DFT results

tin telluride (Sn₂Te₅) (C2/m), (010) face, 6.4 Å slab by BEEF-vdW (remark: doubtful: it includes the strain energy of another functional's geometry) → surface energy per unit area 0.29 J/m²
ScZrRu2 (Fm-3m), (110) surface, 9.0 Å film by GGA-PBEsol → surface energy per unit area 2.38 J/m²
BaAu2 (I41/amd), (110) surface, 7.8 Å film by GGA-PBEsol → surface energy per unit area 0.55 J/m²
Cr-Ru compound CrRu₃ (Pmmn), (001) face, 13.8 Å slab by r²SCAN+rVV10 → surface energy per unit area 3.11 J/m²
La-Ni-In compound La₂Ni₂In (P4/mbm), (100) face, 11.3 Å slab by GGA-PBEsol → surface energy per unit area 1.21 J/m²
Hf-Ag-Zn compound Hf₂AgZn₂ (P4/mbm), (101) face, 10.2 Å slab by optB88-vdW (remark: doubtful: it includes the strain energy of another functional's geometry) → surface energy per unit area 1.86 J/m²
lanthanum bismuth selenide (La₆BiSe₅) (C2/m), (010) face, 13.0 Å slab by LDA (remark: doubtful: it includes the strain energy of another functional's geometry) → surface energy per unit area 1.00 J/m²
barium zinc chloride (BaZnCl₄) (Pbcn), (001) face, 6.8 Å slab by r²SCAN → surface energy per unit area 0.19 J/m²
rubidium sodium selenide (RbNaSe) (P4/nmm), (100) face, 7.2 Å slab by GGA-PBEsol → surface energy per unit area 0.38 J/m²
ordered Mg₀.₂₅Zn₀.₇₅S₀.₇₅Se₀.₂₅ (P3m1), (112̄0) face, 9.7 Å slab by r²SCAN → surface energy per unit area 0.50 J/m²
BaEr2NiO5 (Immm), (100) surface, 5.5 Å film by SevenNet-0 (machine-learned potential) → surface energy per unit area 1.24 J/m²
Sc2S3 (Fddd), (001) surface, 10.9 Å film by r²SCAN → surface energy per unit area 0.59 J/m²
Sc-Nb-Pt-Sn compound ScNbPt₂Sn₂ (Pmn2₁), (100) face, 4.4 Å slab by HSE (remark: doubtful: it includes the strain energy of another functional's geometry) → surface energy per unit area 1.71 J/m²
V10Mo (C2/m), (001) surface, 5.6 Å film by r²SCAN+SOC (remark: doubtful: it includes the strain energy of another functional's geometry) → surface energy per unit area 3.16 J/m²
aluminum vanadium oxide (Al₂VO₅) (Cmcm), (001) face, 14.3 Å slab by r²SCAN+D3(BJ)-ATM (remark: doubtful: it includes the strain energy of another functional's geometry) → surface energy per unit area 1.18 J/m²
B1 Bi2 Sc4 (I4/mmm), (001) face, 22.4 Å slab by SevenNet-l3i5 (machine-learned potential) → surface energy per unit area 0.51 J/m²
Hf-Al compound Hf₈Al (I4/mmm), (110) face, 13.2 Å slab by r²SCAN → surface energy per unit area 2.03 J/m²
C2 Hf4 N3 Nb1 (Cm), (010) face, 4.5 Å slab by HSE12s (remark: doubtful: it includes the strain energy of another functional's geometry) → surface energy per unit area 1.81 J/m²
Cr-Ni compound CrNi₄ (I4/m), (001) face, 3.4 Å slab by MACE-MPA-0 (machine-learned potential) → surface energy per unit area 2.22 J/m²
Ru-Ir-Co compound Ru₅Ir₆Co (Immm), (001) face, 11.3 Å slab by r²SCAN → surface energy per unit area 3.26 J/m²
lithium barium niobium nitride (Li₃Ba₂NbN₄) (C2/c), (001) face, 19.1 Å slab by PET-MAD-S 1.6 (machine-learned potential) → surface energy per unit area 0.97 J/m²
La3ScO6 (Amm2), (010) surface, 4.7 Å film by GGA-PBEsol (remark: doubtful: the cell's symmetry or starting geometry may have kept it from a lower structure) → surface energy per unit area 1.96 J/m²
Ag1 Br4 Cl1 Pb2 (C2/m), (100) face, 17.8 Å slab by PBEsol+D3(BJ) (remark: doubtful: it includes the strain energy of another functional's geometry) → surface energy per unit area 0.65 J/m²
Mg-Ir-Rh-Ga compound Mg₃Ir₂RhGa₃ (P6̄2m), (101̄0) face, 6.3 Å slab by r²SCAN → surface energy per unit area 1.67 J/m²